{"formula": "NaBeAs", "sg": "F-43m", "xc": "AM05", "electron band mass [m₀]": 0.36}
{"formula": "SnSi2CO8", "sg": "C2, #5", "xc": "r2SCAN meta-GGA", "electron band mass [m₀]": 0.65}
{"formula": "InGa2Sb3", "sg": "R3, #146", "xc": "mBJ", "electron band mass [m₀]": 0.04}
{"formula": "ordered GaP0.4As0.6", "sg": "I-4m2, #119", "case": "+1% [100] uniaxial strain, lateral dimensions fixed", "xc": "DFT (PBE)", "electron band mass [m₀]": 0.04}
{"formula": "Zn4SnSiO8", "sg": "I-4, #82", "xc": "r2SCAN meta-GGA", "electron band mass [m₀]": 0.29}
{"formula": "Pd3Nb2Se8", "sg": "Pbam, #55", "case": "P = 6 GPa", "xc": "DFT (PBE)", "remark": "doubtful: the gap is so narrow that the bands may be inverted", "electron band mass [m₀]": 0.45}
{"formula": "rock-salt AgCl", "sg": "Fm-3m, #225", "case": "+2.4% (111) biaxial strain, out-of-plane dimension fixed", "xc": "DFT (PBEsol)", "electron band mass [m₀]": 0.26, "observed": "unstrained AgCl (Fm-3m): electron mass 0.43 m_e (polaron)"}
{"formula": "Sc2O2S", "sg": "I4/mmm, #139", "xc": "rSCAN", "electron band mass [m₀]": 5.14}
{"formula": "perovskite YCrO3", "xc": "r2SCAN meta-GGA", "remark": "not the ground state; doubtful", "electron band mass [m₀]": 1.58}
{"formula": "LaYS3", "sg": "P3m1, #156", "xc": "DFT (PBE)", "electron band mass [m₀]": 0.67}
{"formula": "ordered Sn0.2Si0.8C", "sg": "R3m, #160", "case": "+1.5% isotropic strain within the (10-10) plane", "xc": "DFT (PBEsol)", "electron band mass [m₀]": 0.37}
{"formula": "CsSb2Se4", "sg": "P-1", "xc": "r2SCAN meta-GGA", "electron band mass [m₀]": 0.54}
{"formula": "ordered AlP0.25As0.75", "sg": "Pmm2, #25", "case": "-2.4% isotropic strain within the (001) plane", "xc": "PBEsol+D3(BJ)", "electron band mass [m₀]": 0.30}
{"formula": "cubic perovskite AlBiO3", "sg": "Pm-3m, #221", "xc": "r2SCAN+rVV10", "electron band mass [m₀]": 0.21}
{"formula": "Rb2SrPbBr6", "sg": "P21/c", "case": "-2.4% uniaxial strain along [100]", "xc": "DFT-LDA", "electron band mass [m₀]": 0.36}
{"formula": "BaAlBO3F2", "sg": "P-62c, #190", "case": "uniaxial strain ε = -0.75% along [0001]", "xc": "WC", "electron band mass [m₀]": 0.45}
{"formula": "CdMnSSe", "sg": "Cm", "xc": "DFT (PBEsol)", "remark": "doubtful: the gap is so narrow that the bands may be inverted", "electron band mass [m₀]": 0.06}
{"formula": "Ba2HfPbO6", "sg": "P4/mmm, #123", "case": "uniaxial strain ε = +1.2% along [001]", "xc": "r2SCAN+SOC", "electron band mass [m₀]": 0.21}
{"formula": "ordered Sc0.5Ga0.5N", "sg": "P3m1, #156", "xc": "DFT (PBE)", "electron band mass [m₀]": 0.21}
{"formula": "ordered W0.75Mo0.25S2", "sg": "Imm2, #44", "case": "-3% [100] uniaxial strain, lateral dimensions fixed", "xc": "GFN1-xTB (tight binding)", "remark": "doubtful", "electron band mass [m₀]": 0.99}
{"formula": "baddeleyite-type TiO2", "sg": "P21/c, #14", "case": "-0.8% isotropic strain within the (001) plane", "xc": "DFT (PBEsol)", "electron band mass [m₀]": 1.79, "observed": "unstrained TiO2 (anatase, I41/amd): electron mass 1 m_e (single crystal)"}
{"formula": "Ge2NCl", "sg": "Pmn21, #31", "xc": "DFT-LDA", "electron band mass [m₀]": 0.23}
{"formula": "Sc3GaAlN5", "sg": "R3m, #160", "xc": "r2SCAN+rVV10", "electron band mass [m₀]": 0.41}
{"formula": "AlB3N2P2", "sg": "P3m1, #156", "xc": "DFT (PBE)", "remark": "doubtful", "electron band mass [m₀]": 0.42}
{"formula": "GeSi2N4", "sg": "Cc, #9", "case": "+2% (001) biaxial strain, out-of-plane dimension fixed", "xc": "PBEsol+D3(BJ)", "electron band mass [m₀]": 0.40}
{"formula": "ordered Sn0.5Si0.5O2", "sg": "Pmma, #51", "case": "P = 4.5 GPa", "xc": "DFT (PBE)", "electron band mass [m₀]": 0.53}
{"formula": "Sr2SnGeF8", "sg": "P4mm, #99", "xc": "r2SCAN+rVV10", "electron band mass [m₀]": 0.71}
{"formula": "BiF3", "sg": "Pm-3m, #221", "xc": "DFT (PBEsol)", "electron band mass [m₀]": 0.43}
{"formula": "TaVNb2O10", "sg": "Cm", "case": "at 2.5 GPa", "xc": "vdW-DF-cx", "remark": "doubtful: the cells may differ in a second way, such as a distortion that only some of them made, so their differences needn't come from the stated change", "electron band mass [m₀]": 0.66}
{"formula": "Sn4SSeTe2", "case": "sheet", "xc": "rev-vdW-DF2", "electron band mass [m₀]": 0.19}
{"formula": "MgZnHf2O6", "sg": "R3, #146", "xc": "DFT (PBEsol)", "electron band mass [m₀]": 0.41}
{"formula": "TaNbO5", "sg": "Pm, #6", "case": "uniaxial strain ε = -1.5% along [100]", "xc": "DFT (PBEsol)", "remark": "doubtful", "electron band mass [m₀]": 0.47}